First-principles data

Crystal	Symmetry	System	Functional	Remark	Result
SrTiO3 (amorphous)	-	reaction Sr-O + HCl → Sr-Cl + H-O of one molecule with one Sr-O bond, one Sr–O bond (2.66 Å, chosen for a low saddle-point energy), Sr under attack 7-fold coordinated by O, leaving O shared by 1 Ti and 3 Sr at 81°, 107° and 136° to the bond	PBE0-D3(BJ) on r2SCAN+rVV10 geometries	a learned potential made the glass; the molecule falls apart with no barrier	computed band gap E_g of the simulation cell (Γ point, product) 5.27 eV
a single H adatom on Ag(110)	-	-	transition-state theory on r2SCAN+rVV10	this method missed its lab check on barriers	adatom hop rate per path along the easy diffusion direction at 25 °C 1e+11 s⁻¹; adatom hop rate per path along the easy diffusion direction at 100 °C 2.7e+11 s⁻¹
dangling bond on a germanium atom with two Ge and one O nearest neighbors, in the vicinity of the HfO2/Ge(001) interface	-	0.4 Å into the Ge from interface 2, the lower (001) face of Ge against HfO2, total charge 0, reaction: Ge-H → H in one of that atom's back bonds	r2SCAN	one path at one site in one model; not checked against measurements	activation energy of the forward reaction 1.42 eV; reverse energy barrier 0.55 eV; reaction energy, ΔE 0.87 eV
bare Si(100), with buckled dimers (p(2×2))	-	Hf atom (bonded to 4 N, and to 2 Si of the surface) of intact adsorbed Hf(NEtMe)4, coverage 0.42 per nm²	r2SCAN+rVV10	-	smallest bonded Hf–N distance 2.04 Å; distance from Hf to its farthest bonded N neighbor 2.40 Å; minimum Hf–Si bond distance to the substrate 2.98 Å; max. Hf-Si bond length (adsorbate-substrate) 3.17 Å; height h above the top non-H atom of the adsorbate-free slab 2.0 Å
cuprite (red copper oxide)	-	point defect Sc_Cu	HSE06	spin-orbit coupling matters here, and is left out; a less sure level; less sure for a partly filled d or f shell	trap level E_t − E_v (+1/+2) 1.19 eV; trap depth E_c − E_t (+1/+2) 0.85 eV; trap level E_t − E_v (0/+1) 1.52 eV; trap depth E_c − E_t (0/+1) 0.51 eV
ε-TaN(10-11) surface reaction Ta(CH3)3Cl2(ad) + H(ad) → Ta(CH3)3Cl(ad) + HCl(ad) (N termination)	-	-	harmonic transition-state theory on RPBE//rev-vdW-DF2	a much lower path may exist; only an estimate, as no saddle converged; a reactant or product has no intact minimum	common logarithm of the rate constant of the forward reaction in s⁻¹ per site, at 200 °C and unit coverages -13.0; common logarithm of the rate constant of the forward reaction in s⁻¹ per site, at 300 °C and unit coverages -8.3; common logarithm of the rate constant of the forward reaction in s⁻¹ per site, at 400 °C and unit coverages -4.9
gallium zinc oxide (amorphous, 1 Ga per 1 Zn)	-	Ga atom (neighbours O at 1.86, 1.86 and 1.89 Å; H at 1.69 Å; nearest metal Zn at 2.82 Å; 1.69 Å from the defect) at an O vacancy holding one H (charge 0; as H on metal; the missing O was bonded to 1 Ga and 2 Zn; nearest metals Ga at 1.7 Å, Zn at 2.0 Å, Zn at 2.1 Å, Ga at 2.9 Å and Zn at 3.3 Å)	HSE06 on r2SCAN geometries	a learned potential made the glass; it may ionize in a larger cell; this form is never the stable one in HSE06	s-projected atomic spin population (PAW sphere) 0.004 electrons; atomic p spin population (PAW sphere) 0.015 electrons; spin-up minus spin-down d occupation in the atom's PAW sphere 0.011 electrons
rhombohedral aluminium trifluoride	-	point defect Li_Al	HSE06	this charge state isn't settled	r_min(Li–F), charge state q = -2 1.92 Å; Li dopant offset from the lattice site at q = -2 0.01 Å
BN	F-43m	Ag on B's site	r2SCAN	-	r_min(Ag–N), charge state q = -1 1.91 Å; Ag dopant offset from the lattice site at q = -1 0.01 Å; r_min(Ag–N), charge state q = -2 1.95 Å; Ag dopant offset from the lattice site at q = -2 0.01 Å
Si30B8O72 model of borosilicate glass with four B for every 15 Si	-	reaction Si-O + HCl → Si-Cl + H-O of one molecule with one Si-O bond, one bond selected for low product energy, r = 1.63 Å, CN(attacked Si) = 4 O, CN(leaving O) = 1 B + 1 Si, angle at the leaving atom 137°	r2SCAN+rVV10	the glass is a bond-switching model; rough, as the saddle's unstable mode wasn't resolved	zero-point energy (ZPE) contribution to the transition state energy, referenced to the isolated molecule and the empty glass 0.03 eV
monoclinic hafnium(IV) oxide	-	point defect Be_Hf, charge -1, spin 1/2, about C1 symmetry, nucleus: Hf with 7 O at 2.02 to 2.25 Å, 4.23 Å from the atom with the most spin	r2SCAN on HSE06 geometries	this charge is never the stable one; the isotropic part lacks core polarization	Hf-177 isotropic HFCC 28.4 MHz; dipolar ¹⁷⁷Hf hyperfine coupling constant T (A∥ = a_iso + 2T) 5.21 MHz
indium gallium oxide (amorphous, 3 In per 1 Ga)	-	O atom (bonded to 3 In and 1 Ga; 3.09 Å from the defect) at an O vacancy (charge 0; the missing O was bonded to 2 In and 2 Ga; nearest metals Ga at 1.7 Å, In at 2.3 Å, Ga at 2.4 Å, In at 2.5 Å and Ga at 3.5 Å)	HSE06 on r2SCAN geometries	such values missed their lab check; a learned potential made the glass; the structure isn't a minimum in HSE06; it may ionize in a larger cell	electric quadrupole coupling constant C_Q of the O-17 nucleus 3.02 MHz
ordered AlSb0.125As0.875	F-43m, #216	point defect Cl_i, alloy with ordered site occupancies	DD-RSH-CAM	a lower state may be missing; this method missed its lab check	trap level E_t − E_v (-1/+1) 0.74 eV; trap depth E_c − E_t (-1/+1) 1.04 eV
Lu2Ni2In	Cmmm, #65	axes labelled so that a is shorter than b	RPBE	not checked against measurements	areal ballistic conductance for transport normal to the (111) plane 0.651 ×10¹⁵ S/m²; orientation-averaged ballistic conductance per unit area 0.551 ×10¹⁵ S/m²
divanadium nitride	P-31m, #162	Cd solute, rich limits from the elemental reference phases or the onset of spontaneous vacancy formation, neglecting secondary compound phases	RPBE on r2SCAN geometries	not checked against measurements	Q_int (equilibrium, V-rich, from the most stable site) 4.98 eV; Q_int (equilibrium, N-rich, from the most stable site) 6.25 eV
Ru(acac) adsorbed on Al/Ru-terminated RuAl(110)	-	acac: acetylacetonate	RPBE//rev-vdW-DF2	the same calculation in rev-vdW-DF2 missed its lab check	formation energy (reference phases: Ru(s), CH4(g), H2O(g), H2(g)) 7.25 eV